DFT results

| crystal | symmetry | method | remark | enthalpy of mixing ΔH_mix from the Pnma end members Hf3N4 and Ti3N4 [meV atom⁻¹] |
|---|---|---|---|---|
| monoclinic HfN16Ti11 | Pm | HSE06 hybrid DFT | doubtful: the cell and its end members may not have kept one structure | 8.263 |